First-principles data

crystal	symmetry	system	theory	remark	result
α-quartz SiO2(0001) with a geminal silanol density of 9.7 nm⁻²	-	surface Si atom (bonded to 3 O, and to O of the adsorbate; 1.0 Å below the adsorbate-free surface's top heavy atom) beside reacted HCHO (turned into CH3O2 (with OH from the slab, on Si)), at a coverage of 0.70/nm²	r2SCAN+rVV10	other products may be lower	minimum Si–O bond length 1.61 Å; longest Si–O bond length 1.62 Å; Si(surface)-O(adsorbate) bond distance 1.64 Å
ZnGaInO4	P2/m, monoclinic	Li substituting for Zn neighboring N substituting for O, Ga and Zn ordered in rows, charge -1, spin 1/2, on the O site with 2 Ga and 2 Zn at a mean 2.03 Å, about Cs symmetry, nucleus: In with 6 O at 2.15 to 2.22 Å, 3.14 Å from the atom with the most spin	HSE06	the isotropic part lacks core polarization	smallest-magnitude principal component of the indium-115 hyperfine interaction -34.5 MHz; A(¹¹⁵In) principal value (second largest in magnitude) -35.0 MHz; A(¹¹⁵In) principal value (largest in magnitude) -35.6 MHz
HfCp2Cl2 adsorbed on Si(100)-(2×1), with one Cl on each dimer atom	-	not dissociated, surface concentration 0.85E14 cm-2	r2SCAN+rVV10	not checked against measurements	adsorbate binding energy Eb (more negative = stronger binding) -0.56 eV
clean TiN(100)	-	inhibitor layer of pyridine (bound by pyridine → C5H4N* + ½ H2), 1.78 nm² supercell	rev-vdW-DF2//r2SCAN+rVV10	r2SCAN+rVV10 missed its lab check on layers' densities and losses; its electronic state is in doubt	maximum coverage before sites run out or added molecules gain over 0.5 eV less than the first 4.5 molecules per nm²
gas-phase reaction GeH3(OEt) → GeH3(OH) + C2H4	-	-	ωB97M(2)//PBE0-D3(BJ)	not checked against measurements	HTS − H_reactants at 298 K, single step 263.6 kJ mol⁻¹
one Mo atom on free-standing monolayer 1H-NbS2 with one S vacancy in the upper face	-	-	rev-vdW-DF2	not checked against measurements; a trap on the path costs more to leave; from below, a trap on the path costs more to leave	crossing barrier from the upper face to the lower face, with the landed adatom as initial state 1.47 eV; crossing barrier from the lower face to the upper face, with the landed adatom as initial state 1.52 eV
(Al, Ta) co-doped rutile TiO2 with 1 Al and 1 Ta on Ti sites in 8 formula units	-	most stable candidate in the search, (101) layer of P1 symmetry locked in plane to the MoO2 lattice, rutile prototype axes	PBEsol	the same calculation in PBEsol on the r2SCAN+rVV10 structure missed its lab check; for one orientation of the dopants	electronic dielectric constant along a 5.71; high-frequency relative permittivity ε∞ in the b direction 5.90; high-frequency relative permittivity parallel to the c axis 7.24
bare Mo(110)	-	reaction MoCl5 → MoCl4* + Cl* at a full inhibitor layer of C6H6 (bound by C6H6 → C6H5* + ½ H2; 2.6 per nm²), 1.54 nm² cell	optB88-vdW//r2SCAN+rVV10	not checked against measurements; other bonds change too; the inhibitors move aside, over an unknown barrier	adsorbed-product state energy with respect to the isolated reactants -3.14 eV
the gas-phase reaction AsH2(hmds) → AsH + SiMe3(NHSiMe3)	-	hmds: bis(trimethylsilyl)amido	PBE0-D3(BJ)	not checked against measurements	reaction enthalpy ΔHr at T = 298 K 121.2 kJ mol⁻¹; entropy change of the reaction at 298 K and 1 bar 167 J/(mol K)
amorphous 2:1:1 indium-gallium-zinc oxide	-	Ga atom (neighbours O at 1.86, 1.91, 1.95, 1.97 and 2.02 Å; H at 1.90 Å; nearest metal Zn at 2.86 Å; 1.9 Å from the defect) at interstitial H (charge 0; as H on metal; nearest metals Ga at 1.9 Å, Zn at 2.6 Å, Ga at 2.7 Å, Ga at 2.8 Å and In at 2.9 Å)	r²SCAN	a learned potential made the glass; this form is never the stable one in HSE06	s-channel spin population in the atom's projector augmented-wave sphere -0.012 electrons; p contribution to the atom's net spin in its projector augmented-wave (PAW) sphere -0.006 electrons; local d spin magnetization in the PAW sphere 0.028 electrons
Ge–H oxidation reaction between the germanium model cluster GeH(GeH3)(OH)-H and H2O2 in water	-	single-step oxidation in 1 M etchant, 3 extra water molecules treated explicitly	PBE0-D3(BJ)/SMD//B3LYP-D4	this method missed its lab check	relative Gibbs energy of the pre-reactive complex (25 °C, separated reactants as zero) 18.4 kJ mol⁻¹; GTS − ΣG(isolated reactants) (25 °C, Ge-O and H-O formed, Ge-H and O-O cleaved, 4 H transferred) 123.4 kJ mol⁻¹; Gibbs free energy of the product complex relative to the separated reactants at 25 °C -363.7 kJ mol⁻¹
the gas-phase dissociative electron attachment e⁻ + VI → V⁻ + I	-	-	PBE0-D3(BJ)//ωB97X-D3(BJ)	not checked against measurements; includes a large, rough spin-orbit shift	thermodynamic threshold energy at 0 K 2.62 eV
antipolar orthorhombic (Pbca) HfO2	-	clamped to the polar phase's (011) plane at -1% biaxial strain, in its own lowest orientation	PBEsol	not checked against measurements	energy relative to the polar o-phase (Pca2_1) film -19.2 meV per formula unit
thermal ALD of NbSi2 on Si-terminated NbSi2(10-12) from Nb(CH3O)5, then SiH3Cl	-	doses: 10 Pa for 2 s then 100 Pa for 10 s, with 5 s purges	a mean-field microkinetic model on r2SCAN+rVV10//rev-vdW-DF2 (worse than guessing on published processes)	this model missed its lab check; growth from the precursor alone may be false; the model has no sink for the precursor's carbon, so any that stays limits growth; some by-products' volatility is assumed; saturation is unsure, as dense layers rebuild the surface; no growth of NbSi2, with solid SiO2 favoured; that may be false, as this functional puts deposition too far uphill; a gap in growth may be false, as a full layer can jam in the model	net Nb growth per cycle at 400 °C 0.00 atoms/nm²; net Si growth per cycle at 400 °C 0.0055 atoms/nm²
amorphous 1:3:2 indium-gallium-zinc oxide	-	O atom (bonded to 1 In, 2 Ga and 1 Zn at 1.88 to 2.28 Å), melt-quench model no. 3, without defects	HSE06 on r2SCAN geometries	such values missed their lab check; a learned potential made the glass	¹⁷O quadrupole coupling constant (C_Q) 2.05 MHz
a Ge dangling bond (backed by two Ge and one O) near the interface of Al2O3 on Ge(001)	-	0.3 Å into the Ge from interface 2, the lower (001) face of Ge against Al2O3, total charge +1, reaction: among the atoms of Ge-H + H in a bond of the channel, a step that breaks Ge-H, Ge-H, Ge-H and O-Al and forms Ge-H, Ge-Ge and O-H	r²SCAN	one path at one site in one model; not checked against measurements	EIS − [E(DB⁰) + E(H2, gas) + E(h⁺ at Ge VBM)] 0.85 eV; energy of the final state with respect to the bare neutral dangling bond, a free H2 molecule and a hole at the germanium valence band maximum -1.21 eV
AlBrI3* → AlBrI2* + I* on the Al-terminated Al3Ti(110) surface	-	-	harmonic transition-state theory on rev-vdW-DF2	this method missed its lab check on barriers	log10 of the forward rate constant in s⁻¹ at 200 °C 4.2; log10 of the forward rate constant in s⁻¹ at 300 °C 5.7; log10 of the forward rate constant in s⁻¹ at 400 °C 6.7; log10 of the reverse reaction rate per site in s⁻¹ at unit coverages and 300 °C -3.3
bare α-Al2O3(0001)	-	C atom (in C2H6FSi; bonded to 3 H and Si; one of 2 alike) of reacted SiMe3F (split into C2H6FSi (on Al and O) and CH3 (on Al)), coverage 0.73 per nm²	HSE06 ΔSCF on r2SCAN+rVV10 geometries	its lab check passed, but had no case like this; other products may be lower	binding energy Eb of the carbon 1s level with respect to the vacuum level of the surface without adsorbates (calibrated to one measured line) 289.55 eV
polar Pca2₁ ZrO2 containing Dy on 6.25% of cation sites together with compensating O-site vacancies on 1.56% of O sites	-	0 GPa, Zr30Dy2O63 quasirandom supercell, single configuration, single domain, 1-axis on the long axis, 3-axis on the polarization vector as defined from cubic fluorite	r2SCAN+rVV10	not checked against measurements	C11 357 GPa; C22 372 GPa; C33 366 GPa; C23 124 GPa; C13 112 GPa; C12 144 GPa
Ge	-	substitutional O dopant, at the measured lattice, charge -2, atom: O with 2 Ge at 1.82 to 1.83 Å, part of the defect	PBEsol ΔSCF on r2SCAN geometries	such values missed their lab check; one k-point can split like atoms by about 0.3 eV	O 1s core-level shift with respect to the oxygen interstitial in the 0 charge state -0.43 eV
CoSi2	Fm-3m, cubic	free-standing [110] nanowire (d = 1.32 nm), 41-atom Co14Si27 repeat unit	r²SCAN	magnetic here, unlike the bulk, perhaps spuriously; functionals differ widely on its moments; its moments gain little, and may vanish with more k-points; another spin state competes	N(EF) 0.399 states/(eV atom)
the first intermediate in the aqueous cleavage of the Si-O bond of Si(NH2)2(OH)-OSiH3 (a cluster model of silicon oxynitride) by HF with H3O⁺	-	3 further explicit waters, etchant at 1 mol/L, its parts already together, associative path; at this point: adduct	ωB97M-V/SMD//B3LYP-D4	-	Wiberg bond order (WBO) of the silicon–oxygen bond to the leaving group 0.70; net atomic charge of the silicon centre from intrinsic atomic orbitals 1.87 e; IAO atomic charge on the departing O atom -1.02 e; Wiberg bond order of the new Si–F bond 0.50
the gas-phase reaction SbH2Br → SbH + HBr	-	-	CCSD(T)//PBE0-D3(BJ)	not checked against measurements	reaction enthalpy ΔHr at T = 298 K 154.7 kJ mol⁻¹
Pt cluster with 6 atoms on a free-standing MoS2 single layer containing V_S at one in 16 top S sites	-	putative global minimum, unreacted with the surface	rev-vdW-DF2	the same calculation in r2SCAN+rVV10 missed its lab check; the program warned about an electronic state	cluster binding energy per atom with respect to atoms in vacuum (> 0 if bound) 4.58 eV
Ti2N	P42/mnm	Cu migration by the vacancy mechanism, on Ti's site, paired with a vacancy of Ti	optB86b-vdW on r2SCAN geometries	not checked against measurements	binding energy of the solute–vacancy pair (positive values mean binding) 0.40 eV
intermediate in the aqueous oxidation of the Si-Si bond of SiH(SiH3)F-SiH3 (a cluster model of silicon) by peracetic acid	-	3 further explicit waters, etchant at 1 mol/L, multistep oxidation; at this point: adduct	ωB97M-V/SMD//B3LYP-D4	-	Wiberg bond index (WBI) for the Si-Si bond to the departing group 0.95; net atomic charge of the silicon centre from intrinsic atomic orbitals 0.76 e; IAO atomic charge on the departing Si atom 0.34 e; Wiberg bond order of the new Si–O bond 0.36
a free-standing (001) film of 6 cation layers cut from polar orthorhombic (Pca21) ZrO2	-	polar axis c, 1×2 cell, with 2 × (OH⁻ added on the positive face and H⁺ added on the negative face), doped with 2 Al for Zr and 1 O vacancy per 53 Å² cell, dopants in the outermost cation layer at the polarization's positive face	r2SCAN on r2SCAN+rVV10 geometries	not checked against measurements; includes a lasting rearrangement of the host; sensitive to the arrangement of H	doping-induced change in the vacuum level difference (positive polar surface minus negative polar surface) 0.04 eV
gas-phase dissociative ionization e⁻ + BH3(PMe3) → BH3 + PMe3⁺ + 2 e⁻	-	-	CCSD(T)//ωB97X-D3(BJ)	not checked against measurements	thermodynamic threshold energy at 0 K 9.46 eV
reaction SiF* + H* → HF* + Si* on Ru/Si-terminated CsCl-type RuSi(110)	-	-	harmonic transition-state theory on optB88-vdW//rev-vdW-DF2	the same calculation in rev-vdW-DF2 missed its lab check on barriers	log10 of the forward reaction rate per site in s⁻¹ at unit coverages and 200 °C -8.5; log10 of the forward reaction rate per site in s⁻¹ at unit coverages and 300 °C -4.8; log10 of the forward reaction rate per site in s⁻¹ at unit coverages and 400 °C -2.2; log10 of the reverse reaction rate per site in s⁻¹ at unit coverages and 300 °C 9.4
Al3YN4	Cm, monoclinic	Zn substituting for Al, ordered alloy, Wyckoff position 2a, coordinated by 4 N at an average distance of 1.96 Å	HSE06	not checked against measurements	emission bandwidth at room temperature for electron capture by a center of charge 0 0.50 eV
GaTaNi2	Fm-3m, cubic	at the r2SCAN equilibrium geometry	r2SCAN + Boltzmann transport with a constant relaxation time	this method missed its lab check on Hall coefficients for a constant mean free path; the lattice has imaginary phonons at 295 K in one or more functionals	low-field ordinary Hall constant at 295 K (positive if hole-like) 1.61 ×10⁻¹⁰ m³/C
B–N bond cleavage in adsorbed BN, leaving B* and N*, on Al3Sc(111) with mixed Al/Sc termination	-	-	harmonic transition-state theory on optB88-vdW//rev-vdW-DF2	the same calculation in rev-vdW-DF2 missed its lab check on barriers; the surface itself rearranges	log10 of the forward rate constant in s⁻¹ at 200 °C 0.4; log10 of the forward rate constant in s⁻¹ at 300 °C 2.6; log10 of the forward rate constant in s⁻¹ at 400 °C 4.2